Simulation summary

Within GW (G0W0@HSE06), Y₄C₃ (I4̄3d, No. 220) is found to have a theoretical smallest direct gap of 1.101 eV.
Within HSE06+D3, LaFCl2 (R3m) (at 4 GPa) (remark: doubtful: two programs disagree under rev-vdW-DF2) is found to have a theoretical smallest direct gap of 6.180 eV.
ordered PbS₀.₄Se₀.₄Te₀.₂ (C2/m, No. 12) (-2.25% uniaxial strain parallel to [010]) was studied in GW (G0W0@HSE06), where its theoretical smallest direct gap equals 0.739 eV.
K₄Cd₄As₂BiSb (I4mm, No. 107) (-2.4% isotropic strain within the (110) plane) was studied in HSE06, where its theoretical smallest direct gap equals 0.547 eV, its energy relative to the unstrained cell equals 6.764 meV/atom and its mean in-plane stress, positive in tension equals -1.565 GPa.
Within mBEEF, strontium tungstate (P2/c, No. 13) (+3% axial strain along [001] at fixed cross-section) is found to have a theoretical smallest direct gap of 3.608 eV.
thortveitite (scandium disilicate) was studied in HLE17, where its theoretical smallest direct gap equals 4.678 eV.
MoH₃F₃ (R3m, No. 160) (at 4 GPa) was studied in rev-vdW-DF2, where its theoretical smallest direct gap equals 2.941 eV.
antimonyl chloride (P4/nmm, No. 129) (fixed SbOBr cell) was studied in HSE06+D3, where its theoretical smallest direct gap equals 4.103 eV and its median energy of the optical transitions equals 6.816 eV.